First-principles data

Within rev-vdW-DF2, CH2C(O)CHCHCHC on the (211) surface of rhodium (remark: this method missed its lab check) is found to have a reaction energy to form it from the gases CH4, H2O and H2 of 5.07 eV.
Within r2SCAN, B bound to the Si vacancy in ruthenium monosilicide in No. 221 (B next to 4 Ru and 1 Si, including the vacancy's formation, B taken from B2H6 with release of H2, removed Si referred to the pure element) (remark: not checked against measurements) is found to have an E_sol (no ZPE) of 1.71 eV and a heat of solution with zero-point correction of 1.36 eV.
Er-substituted AlN in the rocksalt structure (Er cation-site fraction 41.7%) (stress-free, one quasi-random Al28Er20N48 cell) was studied in LDA (remark: the same calculation in r2SCAN+rVV10 missed its lab check), where its total energy relative to the wurtzite structure equals 156.9 meV per formula unit.
Within r2SCAN on r2SCAN+rVV10 geometries, a surface O atom (bonded to Si, and to Si of the adsorbate; level with the adsorbate-free surface's top heavy atom) beside the adsorbed product of the step O-H* + SiH2(NEt2)2 → O-SiH2(NEt2)* + HNEt2 on α-cristobalite SiO2(101) with 4.9 Q³ silanols/nm² (coverage 0.61 per nm²) (remark: the product may have lower forms) is found to have a ground-state QTAIM charge of O of -1.63 e and an atoms-in-molecules (AIM) charge on O with the core vacancy present and its charge counted of -0.91 e.
Within r2SCAN, an O atom (bonded to 1 Ga and 2 Zn; 3.96 Å from the defect) at an O vacancy holding one H (charge +1; as H on metal; the missing O was bonded to 2 In and 2 Zn; nearest metals In at 2.0 Å, Zn at 2.2 Å, Zn at 2.2 Å, In at 2.6 Å and Zn at 3.2 Å) in glassy InGaZnO4 (remark: such values missed their lab check; a learned potential made the glass) is found to have an electric quadrupole coupling constant C_Q of the O-17 nucleus of 3.16 MHz and an electric field gradient asymmetry parameter of 0.40.
A Ti atom (bonded to 1 O at 1.78 Å and 5 N at 2.08 to 2.38 Å; bonded to the added O; 0.3 Å outside the electrode's outer plane) at interstitial O (2.0 Å into the amorphous SiO2 from the electrode's outer plane) in a stack of amorphous SiO2 between TiN(001) electrodes with 1.7 more O per nm² was studied in LAK ΔSCF on r2SCAN geometries (remark: atoms' shifts narrowly missed their lab check; one small model of the interface), where its titanium 2p3/2 photoelectron binding energy E_b below the Fermi level, calibrated to one experimental reference line equals 455.96 eV and its shift in the titanium 2p binding energy from its average in the interior of the electrode in the structure without the defect equals 0.99 eV.
the bcc W(110) / Si-terminated fluorite NiSi2(111) junction (listed from the bottom up, matched at 15:8 surface cells, strained by up to 2%, each crystal's close-packed rows turned from the last one's by 5°) was studied in PBEsol + Landauer transport (remark: the same calculation in r2SCAN missed its lab check on sharp joins of pure metals; an idealized interface), where its RA product equals 2.48 fΩ m², its mean probability of electron backscattering into the lower W for incidence from that side equals 72.0 %, its mean electron reflection probability for incidence from the upper NiSi2 equals 55.7 % and its area-normalized Landauer conductance equals 0.2577 ×10¹⁵ S/m².
Within ωB97M-V//ωB97X-D3(BJ), the gas-phase dissociative ionization e⁻ + SiCl2(thf) → SiCl2⁺ + THF + 2 e⁻ (thf: tetrahydrofuran) (remark: not checked against measurements) is found to have a 0 K thermochemical threshold energy of 10.44 eV.
cyclo[CH2CH2CH2CHCH2CH2CHCH] adsorbate on the Si-terminated PtSi(011) facet (axes b < a < c) was studied in rev-vdW-DF2 (remark: this method missed its lab check), where its formation energy relative to CH4(g) and H2(g) equals 5.40 eV.
Within ωB97M-V/SMD//B3LYP-D4 with 12 explicit outer waters, the reaction [FeF3(H2O)3]⁻(aq) ⇌ [FeF3(OH)(H2O)2]²⁻(aq) + H⁺(aq) (remark: this method missed its lab check; the method's mean absolute error on like measurements is 1.6 log units) is found to have an acid dissociation constant (pKa) at 25 °C of 14.4 and a standard Gibbs free energy of reaction at 25 °C of 82.2 kJ/mol.
polar orthorhombic (Pca21) HfO2 with C on 6.25% of the cation sites (stress-free, one quasi-random Hf30C2O64 cell) was studied in LDA (remark: not checked against measurements), where its isotropic aggregate bulk modulus, (K_V + K_R)/2 equals 220 GPa and its Hill average of the shear modulus, μ_H equals 104 GPa.
Within r2SCAN+rVV10, the reaction O-[C4H12NSi]* + Hf(MeCp)2Me2 → O-Hf(MeCp)2Me* + [C4H12NSi]Me (Hf(MeCp)2Me2 = dimethylbis(methylcyclopentadienyl)hafnium) at a full inhibitor layer of bis(dimethylamino)dimethylsilane (bound by SiMe2(NMe2)2 + H* → SiC4H12N* + C2H7N; 1.7 per nm²), less one molecule per cell, on amorphous HfO2 with 6.7 OH/nm² (1.19 nm² cell) (remark: an unconfirmed saddle; one patch of a glass that a learned potential made; other bonds change too) is found to have a Si–C distance of the forming or breaking bond in the activated complex of 2.37 angstrom, a Hf–O distance of the forming or breaking bond in the activated complex of 2.46 angstrom, a Si–O distance of the forming or breaking bond in the activated complex of 1.71 angstrom and a Hf–C distance of the forming or breaking bond in the activated complex of 2.42 angstrom.
Within HSE06 (relaxed in HSE06), amorphous Ga2O3 with an O vacancy (180-atom sample no. 1, Fermi level at the conduction band minimum, against ½O2) (remark: a learned potential made the glass; not checked against measurements) is found to have a combined formation (lowest) and long-range migration energy, E_f + E_b, in the +2 charge state of 5.76 eV.
the reaction HCOOH* → CHOH* + O* on Mo(110) was studied in rev-vdW-DF2 (remark: not checked against measurements), where its ΔE of reaction with adsorbates at infinite separation equals -1.13 eV.
Within HSE06, an O vacancy in amorphous In-Zn oxide (In:Zn = 2:1) (mean over 3 sites with 1 In + 3 Zn around the O site) (remark: a learned potential made the glass; not checked against measurements) is found to have an E_m,min for one vacancy hop, q = +2 of 0.73 eV.
B-substituted AlN in the layered hexagonal phase, kept flat, with B at 4.17% cation-site occupancy (clamped to the wurtzite phase's (0001) plane at -1% biaxial strain, one quasi-random Al46B2N48 cell) was studied in r2SCAN+rVV10 (remark: not checked against measurements), where its a-axis length equals 3.052 angstrom and its lattice constant c equals 4.556 angstrom.